DFT results

HSE06 gives Ge on Si's site next to interstitial Fe in diamond cubic Si (Fd-3m) (charge +1, spin 3/2, about Cs symmetry, nucleus: Ge with 4 Si at 2.39 to 2.43 Å and 1 Fe at 2.83 Å, part of the defect, 2.83 Å from the atom with the most spin) (remark: the isotropic part lacks core polarization) a ⁷³Ge hyperfine principal value A_1 (ordered by increasing magnitude) of -2.10 MHz, a germanium-73 hyperfine tensor eigenvalue with the middle absolute value of -2.74 MHz and a principal component of A(⁷³Ge) with the largest absolute value of -2.82 MHz.